Simulation summary

With GGA-PBEsol, we obtain for W2GeSi3 (P4mm) an energy of formation of -0.33 eV per atom.

Calculations on TlInS2-III (P63/mmc) with GGA-PBEsol yield an energy of formation of -0.54 eV per atom.

With MACE-MPA-0 (machine-learned potential), we obtain for VNbCN (R3m) an energy of formation of -0.74 eV per atom.

Calculations on half-Heusler TiNiGe (F-43m) with GGA-PBEsol yield an energy of formation of -0.74 eV per atom.

With LDA, we obtain for LiBaAs (P63/mmc) an energy of formation of -1.02 eV per atom.

With r²SCAN, we obtain for RuIr (P-3m1) (remark: doubtful: it includes the strain energy of another functional's geometry) an energy of formation of -0.02 eV per atom.

Calculations on HfTi2C3 (I4/mmm) with SevenNet-l3i5 (machine-learned potential) yield an energy of formation of -0.87 eV per atom.

Calculations on WMoN (I-4m2) with GGA-PBE (remark: doubtful: it includes the strain energy of another functional's geometry) yield an energy of formation of -0.29 eV per atom.

Calculations on A15 Mo3Si (Pm-3n) with GGA-PBEsol yield an energy of formation of -0.37 eV per atom. Measurements on it find a formation enthalpy of -116.5 kJ/mol (cubic).

With GGA-PBEsol, we obtain for CaSSe4 (Cmcm) an energy of formation of -0.47 eV per atom.

With LDA, we obtain for TiCoBi (F-43m) an energy of formation of -0.44 eV per atom.

Calculations on MoSi3C4 (P3m1) with PET-OMAD-S (machine-learned potential) yield an energy of formation of 0.02 eV per atom.

Calculations on VNbCB (R3m) with PW91 (remark: doubtful: it includes the strain energy of another functional's geometry) yield an energy of formation of -0.53 eV per atom.

With PET-OMat-S+D3(BJ) (machine-learned potential), we obtain for ScInN2 (R3m) an energy of formation of -0.89 eV per atom.

With LAK, we obtain for PbS2 (P42/mnm) (remark: doubtful: it includes the strain energy of another functional's geometry) an energy of formation of 0.05 eV per atom.

Calculations on BeAlNi2 (Fm-3m) with MS2 yield an energy of formation of -0.49 eV per atom.